Task: estimate the r²SCAN result for Na2B6Se3 (R-3c).
Answer: enthalpy of formation -0.4 eV/atom

Q: What does r²SCAN give for Mg2SrGe (P4/nmm)?
A: The enthalpy of formation is -0.5 eV/atom.

Task: estimate the r²SCAN+rVV10 result for SnAg2Te3 (Immm).
Answer: enthalpy of formation -0.1 eV/atom

Task: estimate the HSE06 result for MnSr3AsF5 (P6_3mc).
Answer: enthalpy of formation -3.2 eV/atom

Task: estimate the r²SCAN+rVV10 result for Pr2Cd3Sb4 (P-3m1).
Answer: enthalpy of formation -0.6 eV/atom

Task: estimate the r²SCAN+rVV10 result for Mg3Rb2GeP4 (C222).
Answer: enthalpy of formation -0.7 eV/atom

Q: What does r²SCAN give for ZnRhTa (Cmcm)?
A: The enthalpy of formation is -0.3 eV/atom.

Q: What does HSE06 give for magnetite (Fe3O4) (Fd-3m)?
A: The enthalpy of formation is -1.7 eV/atom.
As measured, Fe3O4 (Fd-3m) has a formation enthalpy of -1118.4 kJ/mol.

Q: What does r²SCAN give for W9C (C2/m)?
A: The enthalpy of formation is 0.0 eV/atom.

Q: What does r²SCAN+U give for NiCu2TeO5 (P-1)?
A: The enthalpy of formation is -0.9 eV/atom.

Q: What does r²SCAN+rVV10 give for Cu3SnO4 (C2/m)?
A: The enthalpy of formation is -1.1 eV/atom.

Task: estimate the r²SCAN+U result for Ni2SrNa2O6 (C2/c).
Answer: enthalpy of formation -1.4 eV/atom

Task: estimate the r²SCAN result for K2MnAgH6 (Fm-3m).
Answer: enthalpy of formation -0.1 eV/atom

Q: What does r²SCAN+U+rVV10 give for KFeH4P4O14 (P-1)?
A: The enthalpy of formation is -2.1 eV/atom.

Task: estimate the r²SCAN+rVV10 result for BeHg3S4 (Pmn2_1).
Answer: enthalpy of formation -0.4 eV/atom

Q: What does r²SCAN give for AlBN2 (Pmc2_1)?
A: The enthalpy of formation is -1.4 eV/atom.

Task: estimate the r²SCAN+rVV10 result for ZrNO4 (C2/m).
Answer: enthalpy of formation -1.8 eV/atom

Task: estimate the r²SCANh result for Ti3V10O16 (R-3m).
Answer: enthalpy of formation -2.8 eV/atom

Q: What does r²SCAN+rVV10 give for SiCO4 (C2)?
A: The enthalpy of formation is -2.2 eV/atom.

Task: estimate the r²SCAN+U result for VFeMgO4 (Imma).
Answer: enthalpy of formation -2.4 eV/atom

Q: What does r²SCAN give for MnScSi (P-62m)?
A: The enthalpy of formation is -0.7 eV/atom.

Task: estimate the r²SCAN+rVV10 result for Mg3O2Se (I4/mmm).
Answer: enthalpy of formation -2.4 eV/atom

Task: estimate the r²SCAN result for IrRu2O5 (Pmn2_1).
Answer: enthalpy of formation -0.9 eV/atom

Task: estimate the r²SCAN result for MoIr2CrO10 (P1).
Answer: enthalpy of formation -1.4 eV/atom